Computed values

TiSi₂ (Cmcm), P_Si, the 4c Si site whose nearest neighbor is Si at 2.51 Å; DFT (r2SCAN) (remark: not checked against measurements); formation energy above that of the most favorable P site, at the Ti-rich extreme where the formation energy of a native defect falls to zero 0.16 eV; formation energy above that of the most favorable P site, at the Si-rich extreme where the formation energy of a native defect falls to zero 0.16 eV; relative formation energy of P (most stable site = 0) at chemical potentials midway between the two limits 0.16 eV
reaction Ti(N(CH3)2)2Cl2* + Al(N(CH3)2)2* → Al(N(CH3)2)2Cl* + Ti(N(CH3)2)2Cl* on Al-terminated Al3Ti(110); RPBE//rev-vdW-DF2 (remark: this method puts whole depositions too far uphill); reaction energy relative to isolated adsorbed species, without coadsorbate interactions -0.30 eV
4H-SiC, Ti_Si-Va_C associate, 4H polytype, charge +1, spin 1/2, on the hexagonal site of C and the quasi-cubic site of Si, about Cs symmetry, nucleus: C with 4 Si at 1.86 to 1.89 Å, 3.64 Å from the atom with the most spin, mean of 2 alike; PBEsol on HSE06 geometries; ¹³C Fermi contact term a 9.05 MHz; ¹³C anisotropic hyperfine parameter b (A∥ = a + 2b) 2.57 MHz; atomic spin population (Voronoi partitioning) 0.027 electrons
amorphous In-Ga-Zn oxide (In:Ga:Zn = 1:4:1), O atom (bonded to 3 Ga; 3.51 Å from the defect) at interstitial H (charge +1; as a hydroxyl; nearest metals Ga at 2.5 Å, In at 2.7 Å, Ga at 2.8 Å, In at 3.1 Å and Ga at 3.2 Å); DFT (r2SCAN) (remark: not checked against measurements; a learned potential made the glass; without the cell's charged background, about 0.2 eV higher per unit of positive charge; with the core hole its sign may differ); ΔEB(O 1s, initial state) with respect to the pristine-film O average 1.07 eV; O 1s binding energy shift in the initial-state approximation, relative to the same atom without the defect 0.13 eV
(1̄11) face of β-ZrF₄, ligand transfer F* + Si(CH3)4 → CH3* + SiF(CH3)3, which hands CH3 to a top Zr atom (originally bonded to 6 F), 1.80 nm² cell; transition-state theory on HSE06-D3(BJ)//r2SCAN+rVV10 (remark: r2SCAN+rVV10 missed its lab check on barriers); log10 of the first-order rate constant in s⁻¹ for reaction of the adsorbed reactant at 150 °C -12.0; log10 of the first-order rate constant in s⁻¹ for reaction of the adsorbed reactant at 250 °C -7.5; log10 of the first-order rate constant in s⁻¹ for reaction of the adsorbed reactant at 350 °C -4.5
GaN, Ge_N, charge +1, spin 1, about C3v symmetry, nucleus: Ga with 3 N at 1.90 to 1.92 Å and 1 Ge at 2.35 Å, 2.35 Å from the atom with the most spin, mean of 3 alike; r2SCAN on HSE06 geometries (remark: the isotropic part lacks core polarization; in a test radical the isotropic part was over 25% off the all-electron value); isotropic hyperfine parameter a(⁶⁹Ga) 11.7 MHz; axial hyperfine coupling constant b of ⁶⁹Ga (with A∥ = a + 2b) 26.0 MHz
clean m-HfO₂(1̄11), O atom (bonded to C; 2.9 Å above the adsorbate-free surface's top heavy atom; one of 2 alike) of intact adsorbed Mo(CO)6, coverage 0.76 per nm²; r2SCAN+rVV10; O-C bond distance 1.14 Å
amorphous In-Ga-Zn oxide (In:Ga:Zn = 3:1:2), O atom (bonded to 2 In, 1 Ga and 1 Zn; 3.93 Å from the defect) at an O vacancy (charge 0; the missing O was bonded to 2 In, 1 Ga and 1 Zn; nearest metals Ga at 1.5 Å, In at 1.9 Å, Zn at 2.0 Å, In at 2.6 Å and Ga at 3.0 Å); LAK on r2SCAN geometries (remark: such values missed their lab check; a learned potential made the glass); oxygen-17 quadrupolar coupling C_Q 1.51 MHz
molecular O₂ trapped interstitially in an amorphous In/Ga/Zn oxide, In:Ga:Zn = 1:3:6, at a site beside a void where it rests at charge 0 as a triplet O2 molecule, with O bonded to Zn at 2.43 Å, and O bonded to no metal; hybrid DFT (HSE06) (remark: a learned potential made the glass; not checked against measurements, and a related check on crystals missed; one site in one model); effective Hubbard correlation energy U of the defect 0.66 eV
amorphous oxide of In and Zn in the atomic ratio 1:3, O atom (bonded to 2 In and 2 Zn; 2.89 Å from the defect) at an O vacancy (charge 0; the missing O was bonded to 2 In and 2 Zn; nearest metals Zn at 1.6 Å, Zn at 1.8 Å, In at 1.9 Å, In at 2.8 Å and Zn at 2.9 Å); DFT (r2SCAN) (remark: such values missed their lab check; a learned potential made the glass); oxygen-17 quadrupolar coupling C_Q -2.98 MHz; EFG asymmetry parameter η 0.82
ZrO2 (P42/nmc), interstitial Si; DD-RSH-CAM; closest silicon–oxygen distance, charge state +4 1.62 Å
gas-phase dissociation TiF4(thf) → TiF4 + THF, thf: tetrahydrofuran; PBE0-D3(BJ)//ωB97X-D3(BJ) (remark: not checked against measurements); ΔE_diss(0 K) 0.67 eV